Calculated properties

* orthorhombic gadolinium vanadium oxide GdVO₃ in Pnma: r2SCAN+U energy to create one oxygen vacancy on a crystal facet 5.58 eV
* orthorhombic actinium cobalt oxide Ac₃CoO₆ in Cmc2₁: r2SCAN+U energy to create one oxygen vacancy on a crystal facet 1.43 eV
* orthorhombic cobalt manganese oxide Co₂Mn₃O₈ in Pmn2₁: r2SCAN+U energy to create one oxygen vacancy on a crystal facet 1.96 eV
* Ca2Mn3O8 in C2/m: r2SCAN+U energy to create one oxygen vacancy on a crystal facet 1.68 eV
* rhombohedral dimolybdenum trioxide in R-3c, element: O: r2SCAN+U energy to create one oxygen vacancy on a crystal facet 4.68 eV
* monoclinic zirconium tin oxide ZrSnO₄ in P2/c, element: O: r²SCAN energy to create one oxygen vacancy on a crystal facet 2.67 eV
* melilite-type ZnCa₂Ge₂O₇: r²SCAN energy to create one oxygen vacancy on a crystal facet 2.83 eV
* triclinic iron oxide Fe₁₁O₁₂ in P-1: r2SCAN+U energy to create one oxygen vacancy on a crystal facet 3.17 eV